Ga3InO6 (space group Cm, no. 8); GFN1-xTB (tight binding); volume: 11.9 Å³/atom